the aqueous oxidation of the Si-Si bond of Si(SiH3)F2-SiH3 (a cluster model of silicon) by HO2⁻, 6 further explicit waters, etchant at 1 mol/L, multistep oxidation / ωB97M-V/C-PCM//B3LYP-D4 (remark: this method missed its lab check; no saddle was found, so a constrained structure stands in for it) / Gibbs energy of activation Δ‡G for TS1 measured from the isolated reactants (formation of the Si-O bond, 25 °C) 18.2 kJ mol⁻¹